Formula; Symmetry; Case; Theory; Remark; Result
cubic zinc sulfide; -; interstitial O (O(i)) diffusion, path: the lowest for long-range travel, charge 0; PBEsol; not checked against measurements; "diffusion barrier 1.26 eV; migration volume (positive if pressure raises the barrier) 0.1 Å3; biaxial strain sensitivity of the activation energy for migration, (001) plane, tension positive, signed minimum over orientations -22 meV/%; dE_m/dε for in-plane biaxial strain, (001) plane (ε > 0 in tension, max. over orientations) 42 meV/%; minimum strain derivative of the migration barrier over orientations, uniaxial stress along [110] (tensile strain positive) -11 meV/%; maximum strain derivative of the migration barrier over orientations, uniaxial stress along [110] (tensile strain positive) 26 meV/%"
rhenium; P6_3/mmc, no. 194; vacancy-mediated W diffusion, substitutional on the Re site, paired with V_Re; PBEsol on r²SCAN geometries; not checked against measurements; "barrier to long-range 3D migration 1.77 eV; highest transition-state energy among the impurity hops, referenced to the ground-state impurity–vacancy complex 1.14 eV; solute–vacancy binding energy (positive = attractive) 0.11 eV"
tantalum nitride; P-6m2, no. 187; vacancy-mediated Co diffusion, substitutional on the N site, paired with V_N; HSE06 on r²SCAN geometries; "not checked against measurements; a lower path may be missing; a hybrid on so coarse a k-mesh is unreliable in a metal; activation energies built on it missed their lab check"; "in-plane migration barrier, (001) plane 4.27 eV; highest transition-state energy among the impurity hops, referenced to the ground-state impurity–vacancy complex 4.27 eV"
vacant surface lattice site on (110)-oriented fcc Al; -; larger periodic cell containing 160 sites, ideal bulk-truncated surface; RPBE; "the same calculation in r2SCAN missed its lab check on pure metals' adatoms; this ideal face wouldn't be stable in equilibrium"; "barrier height for migration along the [-110] direction 0.53 eV; Em (⊥ [-110]) 0.53 eV"
hexagonal gallium nitride; -; Ga-vacancy-assisted migration of Ga-site Ge, path: the lowest for long-range travel within one plane, charge -2; PBEsol; not checked against measurements; diffusion barrier 2.37 eV
zirconium nitride; Fm-3m, no. 225; vacancy-mediated Mn diffusion, substitutional on the N site, paired with V_N; r2SCAN; "not checked against measurements; activation energies built on it missed their lab check"; "barrier to long-range 3D migration 2.53 eV; highest transition-state energy among the impurity hops, referenced to the ground-state impurity–vacancy complex 1.49 eV"
Si adatom on Si/Ti-terminated C54 TiSi2(100); -; ideal cut, with a the shortest axis and c the longest; RPBE; "the same calculation in r2SCAN missed its lab check on pure metals' adatoms; a lower path may exist; this ideal face wouldn't be stable in equilibrium; the path runs obliquely to this direction"; "barrier height for migration along the [0-11] direction 1.25 eV; Em (⊥ [0-11]) 1.25 eV"
3C-SiC; F-43m; Ti migration by the interstitial mechanism, path: the lowest for long-range travel, charge +4; r2SCAN; not checked against measurements; "diffusion barrier 3.48 eV; migration volume (positive if pressure raises the barrier) 0.6 Å3; strain derivative of the migration barrier for biaxial strain in the (001) plane (tensile positive) -11 meV/%; minimum strain derivative of the migration barrier over orientations, uniaxial stress along [110] (tensile strain positive) -86 meV/%; maximum strain derivative of the migration barrier over orientations, uniaxial stress along [110] (tensile strain positive) 75 meV/%"
rhodium silicide; Pnma, no. 62; Rh-Si divacancy; r2SCAN; "this method missed its lab check on diffusion in compounds; a lower path may exist"; "Em (∥ a) 1.58 eV; Ea for diffusion ∥ a, including the formation energy, stoichiometric material at 300 °C 4.99 eV; migration energy along the b axis 1.55 eV; b-axis diffusion activation energy, E_f + Em, stoichiometric crystal at 300 °C 4.96 eV; diffusion barrier along [010] with the lowest metastable state along the pathway as the energy zero 1.30 eV; c-axis migration barrier 2.14 eV"
diffusion of the interstitial H along the Σ5 (001) twist grain boundary in diamond-cubic Si; -; charge state 0; DD-PBE0; "not checked against measurements; a lower path may exist"; "migration activation energy Ea,m parallel to [310] 0.71 eV; migration barrier along the easiest direction, referenced to bulk 0.32 eV; migration barrier in the easiest direction minus the bulk's, plus the segregation energy -0.34 eV"
Al3Sc; Pm-3m; In migration by the vacancy mechanism, on Al's site, paired with a vacancy of Al; r2SCAN; "not checked against measurements; activation energies built on it missed their lab check"; "barrier to long-range 3D migration 1.14 eV; highest transition-state energy among the impurity hops, referenced to the ground-state impurity–vacancy complex 0.88 eV"
tungsten; Pm-3n, no. 223; interstitial Co (Co(i)) diffusion; RPBE on r²SCAN geometries; "not checked against measurements; activation energies built on it missed their lab check"; barrier to long-range 3D migration 0.55 eV
nickel monosilicide; Pnma, no. 62; interstitial Fe (Fe(i)) diffusion, lattice constants ordered as b < a < c; optB86b-vdW on r²SCAN geometries; not checked against measurements; "energy barrier for migration parallel to [010] 2.54 eV; in-plane migration barrier, (100) plane 2.68 eV; barrier to long-range 3D migration 3.28 eV; solution energy at the highest saddle point, relative to bulk Fe 3.24 eV; relative energy of the true interstitial configuration, referenced to the most stable configuration with the atom on a host site 0.88 eV; direct interstitial hopping barrier (no intermediate substitutional configuration) 2.41 eV"
dititanium nitride; P4_2/mnm, no. 136; interstitial Ag (Ag(i)) diffusion; r2SCAN; not checked against measurements; "energy barrier for migration parallel to [001] 0.44 eV; barrier to long-range 3D migration 2.42 eV; solution energy at the highest saddle point, relative to bulk Ag 5.97 eV"
baddeleyite-type hafnium oxide; -; interstitial Be (Be(i)) diffusion, path: the lowest for long-range travel along one line, charge +2; HSE06; not checked against measurements; diffusion barrier 0.60 eV
TaSi2; P6222; Si vacancy; PBEsol; the same calculation in r2SCAN missed its lab check on diffusion in compounds; "migration barrier perpendicular to the c axis 0.52 eV; Ea for diffusion in the a–b plane, formation energy included, stoichiometric material at 300 °C 2.62 eV; c-axis migration barrier 0.88 eV; activation energy for diffusion along c (formation + migration), stoichiometric crystal at 300 °C 2.97 eV"
the Al vacancy on Al/Zr-terminated L12 Al3Zr(100); -; ideal cut, lowest-energy termination; PBEsol; the same calculation in r2SCAN missed its lab check on pure metals' adatoms; "Em 2.61 eV; total activation energy of diffusion (E_form + E_mig), stoichiometric crystal at 300 °C 4.29 eV"
cubic diamond (carbon); -; interstitial Cl (Cl(i)) diffusion, path: the lowest for long-range travel, charge -1; r2SCAN; a change of spin could lower the barrier; diffusion barrier 2.36 eV
tantalum hemicarbide; P-3m1, no. 164; interstitial Ru (Ru(i)) diffusion; RPBE on r²SCAN geometries; "not checked against measurements; a lower, disordered structure isn't counted"; "in-plane migration barrier, (001) plane 2.34 eV; barrier to long-range 3D migration 3.00 eV; solution energy at the highest saddle point, relative to bulk Ru 8.56 eV"
nickel monoaluminide; Pm-3m, no. 221; Va(Ni); r2SCAN; this method missed its lab check on diffusion in compounds; "diffusion barrier 2.82 eV; Q (formation plus migration), stoichiometric crystal at 300 °C 3.51 eV"
tantalum; Im-3m, no. 229; Ta-vacancy-assisted migration of Ta-site Ni, path: the lowest for long-range travel; PBEsol; -; diffusion barrier 1.39 eV
atomic Al(ads) on the Al-terminated (210) plane of CsCl-type RhAl; -; most stable termination, unreconstructed; PBEsol; the same calculation in r2SCAN missed its lab check on pure metals' adatoms; "barrier height for migration along the [001] direction 0.20 eV; total activation energy of diffusion (E_form + E_mig) in the [001] direction, stoichiometric crystal at 300 °C 1.54 eV; Em (⊥ [001]) 1.11 eV; Q⊥ (E_f + Em) for diffusion perpendicular to [001], stoichiometric crystal at 300 °C 2.44 eV"
bixbyite indium oxide; Ia-3, no. 206; interstitial Mg (Mg(i)) diffusion, path: the lowest for long-range travel, charge +2; PBEsol; not checked against measurements; "diffusion barrier 1.03 eV; migration volume (positive if pressure raises the barrier) 6.4 Å3; biaxial strain sensitivity of the activation energy for migration, (001) plane, tension positive, signed minimum over orientations -111 meV/%; dE_m/dε for in-plane biaxial strain, (001) plane (ε > 0 in tension, max. over orientations) -21 meV/%; minimum strain derivative of the migration barrier over orientations, uniaxial stress along [110] (tensile strain positive) -87 meV/%; maximum strain derivative of the migration barrier over orientations, uniaxial stress along [110] (tensile strain positive) 53 meV/%"
atomic Si(ads) on the Si-terminated (111) plane of CsCl-type OsSi; -; most stable termination, unreconstructed; PBEsol; "the same calculation in r2SCAN missed its lab check on pure metals' adatoms; this ideal face wouldn't be stable in equilibrium"; "Em 0.77 eV; total activation energy of diffusion (E_form + E_mig), stoichiometric crystal at 300 °C 0.94 eV"
isolated Sc adatom on C15-type Al2Sc(100) with Sc termination; -; most stable termination, unreconstructed; RPBE; "the same calculation in r2SCAN missed its lab check on pure metals' adatoms; its lowest form is Sc on Al's site plus Al adatom; uses lower magnetic states in which it wasn't relaxed; this ideal face wouldn't be stable in equilibrium"; "E_mig along the slower of two orthogonal surface directions 1.46 eV; activation energy of diffusion, formation plus migration (along the slower of two perpendicular surface axes, stoichiometric crystal at 300 °C) 1.94 eV; migration barrier counted from the lowest metastable state on its path (along the slower of two perpendicular surface axes) 0.99 eV; E_mig along the faster of two orthogonal surface directions 1.30 eV; activation energy of diffusion, formation plus migration (along the faster of two perpendicular surface axes, stoichiometric crystal at 300 °C) 1.79 eV; migration barrier counted from the lowest metastable state on its path (along the faster of two perpendicular surface axes) 0.84 eV"
Al3Lu; Pm-3m, no. 221; Al on Lu's site paired with one Lu vacancy; PBEsol; "the same calculation in r2SCAN missed its lab check on diffusion in compounds; a lower path may exist"; "diffusion barrier 3.35 eV; Q (formation plus migration), stoichiometric crystal at 300 °C 6.25 eV"
osmium; P6_3/mmc, no. 194; vacancy-mediated Ru diffusion, substitutional on the Os site, paired with V_Os; PBEsol on r²SCAN geometries; not checked against measurements; "in-plane migration barrier, (001) plane 3.26 eV; upper-bound activation energy for migration in three dimensions 3.41 eV; highest transition-state energy among the impurity hops, referenced to the ground-state impurity–vacancy complex 2.98 eV; solute–vacancy binding energy (positive = attractive) 0.04 eV"
CaF2-type cobalt disilicide; -; Si-vacancy-assisted migration of Si-site B, path: the lowest for long-range travel; r2SCAN; not checked against measurements; diffusion barrier 1.42 eV
diffusion of the Si vacancy along the coincidence interface of tetragonal MoSi2(110) with N-terminated wurtzite AlN(000-1); -; commensurate 4:9 interface supercell, rotated 0.1°, AlN strained -2.8%/-3.1%; PBEsol; "the same calculation in r2SCAN missed its lab check; an idealized interface"; "migration activation energy Ea,m parallel to [-111] 0.88 eV; migration energy barrier for the in-plane direction perpendicular to [-111] 1.45 eV; migration barrier along the easiest direction, referenced to bulk 0.30 eV; migration barrier in the easiest direction minus the bulk's, plus the segregation energy -0.88 eV"
α-titanium; -; Ti-vacancy-assisted migration of Ti-site Au, path: the lowest for long-range travel within one plane; PBEsol; -; diffusion barrier 0.84 eV
diffusion of the interstitial H along the Σ3 (112)[1-10] symmetric tilt grain boundary in rock-salt TiN; -; -; RPBE; not checked against measurements; "migration activation energy Ea,m parallel to [1-10] 1.34 eV; migration activation energy Ea,m parallel to [11-1] 1.93 eV; migration barrier along the easiest direction, referenced to bulk 1.15 eV; migration barrier in the easiest direction minus the bulk's, plus the segregation energy -1.40 eV"
diffusion of the Ni vacancy along the Σ5 (210)[001] symmetric tilt grain boundary in fluorite NiSi2; -; -; PBEsol; not checked against measurements; "migration activation energy Ea,m parallel to [001] 1.66 eV; migration activation energy Ea,m parallel to [1-20] 1.66 eV; migration barrier along the easiest direction, referenced to bulk -0.49 eV; migration barrier in the easiest direction minus the bulk's, plus the segregation energy -1.45 eV"